DFT results

Formula; Space group; Case; Theory; Result
NaTeF5(011) surface; Pnma, #62; -; r²SCAN+rVV10; specific surface energy 0.3 J m-2
AgAuO2; P21/c; (11-1) surface; DFT (r2SCAN); specific surface energy 1.0 J m-2
LiLa2CuW4O16; P1; -; hybrid DFT (HSE06); formation energy per atom -2.4 eV/atom
LiSr4B3N6; Im-3m, #229; -; DD-RSH-CAM with spin-orbit coupling; theoretical excess of the smallest direct bandgap over the fundamental bandgap at the DD-RSH-CAM level 1.01 eV
high-pressure CsB5O8; -; -; hybrid DFT (HSE06); theoretical band-gap energy 7.6 eV
srilankite ZrTi2O6; -; ion: O, by: vacancy, directions: 1; a search for hops corrected in HSE06 (with a learned potential, which alone relaxed some or all structures); O vacancy migration barrier along the lowest-energy path (HSE06) 0.88 eV
Zr4CN3; R-3m; interstitial H; DFT (r2SCAN); "H–host binding energy for a single guest atom -1.33 eV; relaxation volume of one H interstitial 2.3 Å³; change in the cell's net magnetic moment due to a single hydrogen interstitial 0.00 Bohr magnetons"
ScInTe3; C2/m; -; r²SCAN+rVV10; "D_calc 5.45 g cm⁻³; formation energy ΔEcp relative to the most competing phases 63 meV per atom; E_coh per atom 3.74 eV/atom"